First-principles data

Within TM, orthorhombic VFeAs2 (Pmc21) (↑↑ spin arrangement) is found to have a total magnetic moment per atom of 0.30 Bohr magnetons per atom.
hexagonal LaLi3Al2 (P6/mmm) (ε = +1% along [11-20], all other strain components zero) was studied in sX-LDA, where its calculated VBM–CBM gap equals 0.00 eV.